Computed values

When O4Sc5Y3 (C2) is calculated with DFT-r2SCAN, the lattice constant a is 6.418 Å, the unit cell dimension b is 10.12 Å, the lattice constant c is 6.412 Å, the density is 4.433 g/cm3, the ⟨dNN⟩ is 2.237 Å and the conventional-cell β is 92.73 degrees.